{"formula": "cinnabar mercury telluride", "case": "neutral Hg self-interstitial (Hg_i), (0001) biaxial strain ε = +2.25%, 24-atom cell, Te-rich limit", "xc": "PBE+D3", "remark": "doubtful: it includes the strain energy of another functional's geometry", "energy of formation [eV]": 1.8}
{"formula": "InNa", "sg": "Pm-3m", "case": "(110) facet, film 10.7 angstroms in thickness", "xc": "DFT (PBE)", "calculated energy gap [eV]": 0.0}